Crystal; Case; Theory; Remark; ⁷¹Ga quadrupole coupling C_Q (eQV_zz/h) [MHz]
glassy InGaZnO4; "Ga atom (bonded to 4 O; 2.71 Å from the defect) at interstitial H (charge -1; as a hydroxyl; nearest metals Ga at 2.5 Å, Ga at 2.7 Å, In at 2.8 Å, Ga at 3.2 Å and Zn at 3.2 Å)"; LAK on r2SCAN geometries; "such values missed their lab check; a learned potential made the glass; it may ionize in a larger cell; metals trap two of the electrons, and in HSE06 such forms are almost never as stable as charge +1; includes a lasting rearrangement of the glass"; 12.6